Mo(110)-(2×1)-O (θ = 1/2, 3-fold hollow sites), surface Mo atom (bonded to O and 10 Mo, and to F of the adsorbate; 1.1 Å below the adsorbate-free surface's top heavy atom; one of 3 alike) beside intact adsorbed MoF6, θ = 0.89 nm⁻² by r²SCAN on r²SCAN+rVV10 geometries (remark: partly dissociated, with a bond stretched by over 18%; at best metastable, as a reacted form is lower; a bond of the surface opens) → Bader atomic charge q(Mo) in the electronic ground state 0.57 e, Bader charge on Mo in the core-hole state, including the charge of the hole 0.14 e, spread of the Mo 3d5/2 initial-state shifts across like atoms (highest minus lowest) 0.38 eV